Q: What does DFT-r2SCAN give for scandium iridium boride (ScIrB4) (Pbam, no. 55)?
A: The formation energy from the elements is -0.6 eV per atom.

Task: estimate the DFT-r2SCAN result for VWFe2 (P4/mmm).
Answer: avg. Bader vol. (V) 10.4 Å3, avg. Bader vol. (W) 16.4 Å3 and avg. Bader vol. (Fe) 12.9 Å3

Task: estimate the DFT-r2SCAN result for NiRh2Cu6 (P-1).
Answer: Ni-3d N(E_F) per eV per Ni atom 0.85, Rh-4d N(E_F) per eV per Rh atom 1.25 and Cu-3d N(E_F) per eV per Cu atom 0.16

Task: estimate the r2SCAN+rVV10 result for SrSc2Se4 (Pnma).
Answer: ∂E_g/∂p -40.0 meV/GPa, calculated dE_g/d ln V 2.61 eV, calculated direct band gap deformation potential ∂E_g,dir/∂ln V 2.61 eV and bulk modulus 65.2 GPa

Task: estimate the DFT-r2SCAN result for Rh4Pt2Sn2B (I4/mmm).
Answer: D(E_F) with spin-orbit interaction 0.56 per eV per atom

Task: estimate the DFT-r2SCAN result for Ni3Pd2AuSe8 (R3m).
Answer: Drude plasma energy ħΩ_p 2.73 eV, Fermi velocity v_F (rms) 3.63 ×10⁵ m/s, resistivity–mean free path product (ρλ) 25.4 ×10⁻¹⁶ Ω m², smallest principal plasma frequency 2.72 eV, largest principal plasma frequency 2.74 eV and electrical resistivity times electron mean free path (ρ·λ) for transport along the best axis 25.2 ×10⁻¹⁶ Ω m²

Q: What does r2SCAN+U shifted to the HSE06 gap give for yttrium chromium oxide (Y2Cr2O7) (C2/m, no. 12)?
A: The optical absorption edge at 1 μm⁻¹ (direct transitions only) is 3.62 eV, the calculated onset energy in excess of the band gap E_g is 0.05 eV, the optical absorption edge at 10 μm⁻¹ (direct transitions only) is 3.78 eV, the α_dir(589 nm) is 0.00 per μm and the limiting efficiency of a 0.5-micrometre-thick solar cell based on the direct absorption spectrum is 0.8 %.

Q: What does DFT-r2SCAN give for strontium nickel iridium arsenide (Sr2NiIr3As4) (P-4m2, no. 115)?
A: The formation energy from the elements is -0.6 eV per atom.